L12 Ni3Ge (element: Ni) was studied in r2SCAN, harmonic, where its lowest optical phonon at Γ (negative if imaginary) by r2SCAN equals 170 cm⁻¹, its highest phonon at Γ without the LO shift by r2SCAN equals 297 cm⁻¹, its lowest phonon among the waves that double the cell (negative if imaginary) by r2SCAN equals 92 cm⁻¹, its most imaginary phonon (negative, or 0 if there is none) by r2SCAN equals 0 cm⁻¹, its top of the phonon spectrum by r2SCAN equals 311 cm⁻¹ and its mean phonon frequency by r2SCAN equals 194 cm⁻¹.

Within r2SCAN, harmonic, TlIn2S4 (space group Fd-3m) is found to have a lowest optical phonon at Γ (negative if imaginary) by r2SCAN of 50 cm⁻¹, a highest phonon at Γ without the LO shift by r2SCAN of 311 cm⁻¹, a lowest phonon among the waves that double the cell (negative if imaginary) by r2SCAN of -77 cm⁻¹, a most imaginary phonon (negative, or 0 if there is none) by r2SCAN of -77 cm⁻¹ and a top of the phonon spectrum by r2SCAN of 321 cm⁻¹.

(CF4)(SF4) (space group Cmc21) was studied in r2SCAN+rVV10, harmonic (remark: relaxed again into space group P2_1, with a volume 15% smaller than its try's), where its lowest optical phonon at Γ (negative if imaginary) by r2SCAN equals 20 cm⁻¹, its highest phonon at Γ without the LO shift by r2SCAN equals 1279 cm⁻¹, its lowest phonon among the waves that double the cell (negative if imaginary) by r2SCAN equals -38 cm⁻¹, its most imaginary phonon (negative, or 0 if there is none) by r2SCAN equals -38 cm⁻¹ and its top of the phonon spectrum by r2SCAN equals 1281 cm⁻¹.

Within r2SCAN, harmonic, BaGe4O9 (space group P321) is found to have a lowest optical phonon at Γ (negative if imaginary) by r2SCAN of 52 cm⁻¹, a highest phonon at Γ without the LO shift by r2SCAN of 901 cm⁻¹, a lowest phonon among the waves that double the cell (negative if imaginary) by r2SCAN of 38 cm⁻¹, a most imaginary phonon (negative, or 0 if there is none) by r2SCAN of 0 cm⁻¹, a top of the phonon spectrum by r2SCAN of 921 cm⁻¹ and a mean phonon frequency by r2SCAN of 405 cm⁻¹.